Computed values

Q: What does RPBE ΔSCF on r2SCAN+rVV10 geometries give for a surface Mo atom (bonded to O and 10 Mo, and to C of the adsorbate; 1.1 Å below the adsorbate-free surface's top heavy atom) beside intact adsorbed benzaldehyde on Mo(110), with half a layer of O in threefold hollows (2×1) (coverage 0.89 per nm²) (remark: its lab check passed, but had no case like this)?
A: The core-level Mo 3d5/2 binding energy (from the Fermi level, calibrated to one measured line) is 227.83 eV and the core-level Mo 3d5/2 binding-energy shift (relative to the substrate's own line) is -0.07 eV.